Computed values

CeCm(PO₄)₂ (#119)
functional: r2SCAN+U
magnitude of the Ce spin magnetic moment with spin-orbit coupling: 0.94 μ_B
size of the spin moment μ_S per curium atom with spin-orbit interaction included: 6.33 μ_B
net spin moment μ_S from a spin-orbit calculation: 5.84 μB per formula unit

LiEu2 (I4/mmm)
functional: r²SCAN
E_form: 0.01 eV/atom

La₂Ni₂Ge (#15)
functional: r²SCAN
E_form: -0.54 eV/atom

Tb2O(SeO3)2 (P42/ncm)
functional: r²SCAN
ΔE(VB1–VB2): 0.00 eV